TiPtAl5 [P4/mmm] | PBEsol | compression modulus 121 GPa
TaVIr₂ [I4̄m2], using the TaCoIr₂ cell parameters | rMS-RPBEl | density of electronic states g(E) within roughly 0.2 eV on either side of the Fermi level 0.777 states/eV per atom | Fermi-surface average of v_F 3.604 10⁵ m/s
Mg₄SSe₃ [Pm3̄m], uniaxially strained by +1.6% along [110] | PBEsol | lowest zone-center optical phonon frequency (negative if imaginary) 78.36 cm⁻¹
Mg₃Pd₄Al₂ [P3̄m1] | BEEF-vdW | formation energy per atom -0.70 eV atom⁻¹
IrSF [R3m] | DD-r2SCANH+SOC | calculated energy gap 2.25 eV
Cu₂ThSb₂ [P3̄m1], using the Na₂ThSb₂ cell parameters | HISS+SOC | calculated energy gap 0.66 eV
Cu₆SiO₈ [F4̄3m] | MACE-MPA-0 (machine-learned potential) | formation energy per atom -0.73 eV atom⁻¹
Ga2AlP2As [I-4m2], at 1 GPa | PBEsol | lowest zone-center optical phonon frequency (negative if imaginary) 82.65 cm⁻¹ | average lattice thermal conductivity at 300 K 28.92 W/m-K | κ_L (⊥ c, 300 K) 31.71 W/m-K | average κ_L at 300 K (isotopically pure) 29.38 W/m-K
SrAgZnGa [R3m] | HSE06 | density of electronic states g(E) within roughly 0.2 eV on either side of the Fermi level 0.375 states/eV per atom | Fermi-surface average of v_F 6.340 10⁵ m/s | Hill-averaged shear modulus G_H 20.33 GPa | E_Hill 52.49 GPa | elastic stiffness coefficient c11 94.34 GPa | elastic stiffness coefficient c12 30.00 GPa
MgCdZnSeS₂ [C2] | HSE06 | calculated energy gap 2.74 eV
Ru₇Al [P6̄m2] | vdW-DF2 | volume per atom 14.8 A^3/atom
Be₂Si [Fm3̄m] | PET-OMAD-S (machine-learned potential) | volume per atom 12.1 A^3/atom